Computed values

Task: estimate the DD-PBE0 on HSE06 geometries result for a vacancy of Hf in HfZrO4 (space group Pc) (polar orthorhombic phase, Hf and Zr in alternate (001) planes, charge -3, spin 1/2, about C1 symmetry, nucleus: Zr with 7 O at 2.00 to 2.31 Å, 2.14 Å from the atom with the most spin) (remark: this charge is never the stable one; the isotropic part is numerically unsure by about 3 MHz; the isotropic part lacks core polarization).
Answer: ⁹¹Zr isotropic hyperfine coupling constant 11.6 MHz

Q: What does r²SCAN on HSE06 geometries give for a native Zr interstitial (Zrᵢ) in monoclinic ZrO₂ (space group P2₁/c) (charge +3, spin 1/2, about C1 symmetry, nucleus: Zr with 7 O at 2.01 to 2.36 Å and 1 Zr at 2.57 Å, 2.57 Å from the atom with the most spin) (remark: hardly checked against measurements for such a metal; much of the isotropic part may be the PAW potential's error; the isotropic part is numerically unsure by about 3 MHz; the orbital term is left out, and may be large; the isotropic part lacks core polarization; in a test radical the isotropic part was over 25% off the all-electron value)?
A: The ⁹¹Zr isotropic hyperfine coupling constant is 15.8 MHz.

Q: What does DD-PBE0 on HSE06 geometries give for a vacancy on the Zr sublattice (V_Zr) in zircon-type ZrSiO₄ (charge -3, spin 1/2, about Cs symmetry, nucleus: Zr with 8 O at 1.97 to 2.38 Å, 2.37 Å from the atom with the most spin) (remark: this charge is never the stable one; the state is in doubt; the isotropic part is numerically unsure by about 3 MHz; the isotropic part lacks core polarization)?
A: The ⁹¹Zr isotropic hyperfine coupling constant is 7.77 MHz.